Computed values

r2SCAN+rVV10 gives substitutional Yb on the Li site at the 180° (112̄0) domain wall of LiNbO₃ (R3c) (on the Y wall with the defect in charge state +2 at (0.25, 0.25, 0.25) of the paraelectric parent's rhombohedral cell, one defect every 82 Å² of wall) a shortest bond of Yb (at its best place at the wall) of 2.12 Å, a Bader charge of Yb (at its best place at the wall) of 2.18 e, a shortest bond of Yb (in its preferred domain) of 2.13 Å and a Bader charge of Yb (in its preferred domain) of 2.18 e.